DFT results

crystal & system & method & remark & nuclear quadrupole coupling constant C_Q of ⁷¹Ga [MHz] & asymmetry η_Q of the quadrupole coupling tensor \\
\hline
InGaZnO4 in the amorphous phase & Ga atom (bonded to 4 O; 3.98 Å from the defect) at an O vacancy (charge 0; the missing O was bonded to 3 In and 1 Ga; nearest metals Ga at 1.8 Å, In at 2.0 Å, In at 2.3 Å, In at 2.6 Å and Ga at 3.6 Å) & DFT (r2SCAN) & such values missed their lab check; a learned potential made the glass; it may ionize in a larger cell & 15.1 & 0.89 \\